A freestanding sheet of WSSe [P-3m1] (3 layers) was studied in LDA (remark: doubtful), where its electron affinity equals 4.16 eV.
an ordered GaAs0.5Sb0.5(11-20) slab [P3m1] (4.2 Å film) was studied in PBE+D3(BJ), where its electron affinity equals 3.74 eV.
Within PBEsol0, SnGeSi10 [Pm] (remark: doubtful: it includes the strain energy of another functional's geometry) is found to have an energy of mixing from GeSi5 and SnSi5 in the P2/m structure of -0.246 meV/atom.
CoP3 [Im-3] was studied in GGA-PBEsol (remark: doubtful), where its density of states within about 0.4 eV of the Fermi level equals 0.052 states/eV per atom.